Calculated properties

r2SCAN meta-GGA run on Al1 Gd1 Pd1, slab model of the (10-10) surface, ~12 Å thick finished: E_vac − E_F = 2.94 eV
r2SCAN meta-GGA run on C1 Hf2 N2 V1 (space group #156), Ta_{Hf} defect (next to 6 N), sublattice concentration 1/8 (remark: doubtful: the cells may differ in a second way, such as a distortion that only some of them made, so their differences needn't come from the stated change) finished: DOS within ~0.4 eV of E_F = 0.359 states/eV per atom